Calculated properties

[r2SCAN with a full core hole] amorphous In-Ga-Zn-O (In:Ga:Zn = 3:2:1), O atom (neighbours Ga at 1.93 Å (which has 5 O), Ga at 1.95 Å (5 O), In at 2.27 Å (6 O), In at 2.47 Å (6 O)), defect-free quenched configuration #7, spectral broadening 1 eV, measured ZnO peak used as the energy calibration standard (remark: not checked against measurements; a learned potential made the glass): peak cross-section of the O K-edge absorption (1st of 3 peaks) = 1.10 Mb, peak cross-section of the O K-edge absorption (2nd of 3 peaks) = 0.71 Mb, peak cross-section of the O K-edge absorption (3rd of 3 peaks) = 0.90 Mb
[HSE06] nitrided SiO2 on 4H-SiC(11-20), N atom (bonded to 1 C at 1.56 Å and 2 Si at 1.77 to 1.80 Å; bonded to the added C; 1.1 Å into the 4H-SiC from the interface) at C on Si's site (charge 0; 2.3 Å into the 4H-SiC from the interface) in a stack (remark: one small model of the interface): intrinsic-atomic-orbital (IAO) charge of N (ground state) = -0.83 e
[RPBE//rev-vdW-DF2] reaction SiHCl3* → SiHCl2* + Cl* on Si-terminated NiSi2(111) precovered with 8.7 Cl per nm², surface cell area 1.15 nm² (remark: not checked against measurements; the surface itself rearranges; the layer rearranges into a higher form than its reference, and a lower one may exist; an adsorbed state may be short-lived): reaction energy (each species adsorbed separately) = 3.29 eV
[r2SCAN] single O atom inserted into amorphous Hf41Si11N48, averaged over supercells, half-occupancy condition for the most stable site with an ideal triplet O2 gas (remark: not checked against measurements; a most stable site has a host atom moved to another place, and a lower one may have been missed; a learned potential made the glass): log10 of the gas pressure in bar (25 °C) = -175.2, log10 of the gas pressure in bar (100 °C) = -138.1, log10 of the gas pressure in bar (400 °C) = -72.5
[r2SCAN+rVV10] (100) surface of Si0.5Ge0.5 whose dimers each carry OH on silicon and H on germanium, on alternate sides of the row, etch step (*GeH)(*Si)2Si(OH) + HCl(g) → (*GeH)(*Si)2SiCl + H2O(g) (HCl replacing OH), Si site, nearest neighbors before the step: O 1.66 Å, Si 2.35 Å, Si 2.36 Å, Ge 2.47 Å, bond broken: 1.66 Å, cell area: 1.22 nm² (remark: its k-points omit Γ, so the gap may be too wide; one random arrangement of the alloy): lowest unoccupied level of the slab (after the step, with any gaseous product gone, relative to vacuum) = -3.42 eV
[transition-state theory with Eckart tunneling on PW6B95-D3(BJ)//ωB97X-D3(BJ)] gas-phase proton-transfer reaction Ti(CH3)Cl3 + H2O2 → Ti(CH3)(OOH)Cl2 + HCl (remark: the same calculation in ωB97M-V missed its lab check on rates): log10 of the rate constant in cm³ molecule⁻¹ s⁻¹ (100 °C, high-pressure limit) = -18.3, log10 of the rate constant in cm³ molecule⁻¹ s⁻¹ (200 °C, high-pressure limit) = -17.5, log10 of the rate constant in cm³ molecule⁻¹ s⁻¹ (300 °C, high-pressure limit) = -17.0, log10 of the rate constant in cm³ molecule⁻¹ s⁻¹ (400 °C, high-pressure limit) = -16.6
[optB88-vdW//rev-vdW-DF2] CH3CCHCCH2 on the Al-terminated (10-11) surface of Ni2Al3 (remark: the same calculation in rev-vdW-DF2 missed its lab check): formation energy (against CH4(g) and H2(g)) = 4.07 eV
[rev-vdW-DF2 + harmonic transition-state theory] N diffusion toward the bulk at the Si/Ti-terminated (131) face of TiSi2 in the C54 phase, axes a < b < c, the most weakly bound atom of an adsorbed layer of 5.4 N atoms/nm² (4 per cell), with the others left on the surface, from its most stable site up to 2.15 Å deep to that 2.15 to 4.3 Å deep (remark: not checked against measurements; metastable, as a structure with a displaced host atom lies lower): log10 of the rate constant in s⁻¹ (200 °C) = -8.5, log10 of the rate constant in s⁻¹ (300 °C) = -4.8, log10 of the rate constant in s⁻¹ (400 °C) = -2.1
[r2SCAN] InAs [#216], (100) biaxial tension, equal in-plane strains, zero out-of-plane normal stress: lowest phonon frequency (over a small supercell's wavevectors without the translations, negative if imaginary, at 18% biaxial strain) = 1.03 THz
[rev-vdW-DF2] HCO adsorbed on RuAl(110) exposing both Al and Ru atoms: net Bader charge on the adsorbate = -0.95 e, work function change on adsorption (one adsorbate per 1.01 nm²) = 0.00 eV, highest harmonic wavenumber of the adsorbate = 2921 cm-1
[HISS] N replacing O, plus added F, near the interface of an amorphous HfO2 layer on amorphous In2O3, a-In2O3 side of interface 1, d = 0.6 Å (remark: one site in one model; includes a wider rearrangement of the stack; an unsure charge correction; the defect moves or rebonds away from this site; its depth differs with its charge; not checked against measurements): passivation reaction energy (negative if exothermic) exchanging atoms with F2 molecules (Fermi level at mid-gap of amorphous In2O3) = -2.61 eV, passivation reaction energy (negative if exothermic) from HF, releasing 1/2 H2 (Fermi level at mid-gap of amorphous In2O3) = 0.43 eV
[ωB97M-V/SMD//B3LYP-D4] B-N bond hydrolysis of B(NH2)(OH)-NHB(NH2)2 (BN cluster model) in water with H3PO4 assistance, associative attack at 1 molar etchant, with 3 more water molecules included explicitly (remark: this method missed its lab check; probably overstates the barrier, as another protonated group would leave first): Gibbs energy barrier at 25 °C (largest rise from the reactants or any minimum reached first) = 35.5 kJ/mol, log10 of the Eyring rate per bond in s⁻¹ (25 °C, 1 mol/L of etchant) = 6.6